Calculated properties

## cleavage of hydrogen from surface-bound CH$_{3}$CCH, with CH$_{2}$CCH and H both staying adsorbed, on NiAl(100) terminated by aluminum
r2SCAN+rVV10//rev-vdW-DF2 results
remark: the same calculation in rev-vdW-DF2 missed its lab check
activation barrier from the adsorbed reactant: 1.07 eV
energy of the transition state relative to the gas-phase reactant: -1.88 eV

## dissociation of aqueous [Pd(C$_{2}$H$_{8}$N$_{2}$)(H$_{2}$O)$_{2}$]²⁺ into [Pd(C$_{2}$H$_{8}$N$_{2}$)(OH)(H$_{2}$O)]⁺ and H⁺, ligand, in any protonation state: ethylenediamine
ωB97M-V/SMD//B3LYP-D4 with 12 explicit outer waters plus a DLPNO-CCSD(T) correction found without them results
remark: the same calculation in ωB97M-V/SMD missed its lab check; the method's mean absolute error on like measurements is 1.9 log units; a structure keeps a stray imaginary mode
pKa at 25 °C: 5.0

## free-standing ZrO$_{2}$ slab (parent phase: monoclinic P21/c, orientation: (001), cation layers: 6), p(2×1), clean surfaces, 1 Y on Zr sites plus 1 H interstitial per 54 Å², dopants in the top cation layer
LDA on r2SCAN+rVV10 geometries results
remark: not checked against measurements
solution energy (taking up bixbyite Y2O3 and H2O and giving off monoclinic ZrO2): -1.618 eV per Y
change on doping in the vacuum-level step (face near the dopants minus far face): -1.21 eV

## GaN, scandium–beryllium complex (Sc$_{\mathrm{Ga}}$–Be$_{\mathrm{i}}$), charge +2, Cs symmetry, local vibrational mode: the 4th highest of 7, mostly of atoms other than the defect's Be, in a phonon gap
r2SCAN meta-GGA results
remark: its lab check passed, but had no case like this
harmonic wavenumber: 502 cm-1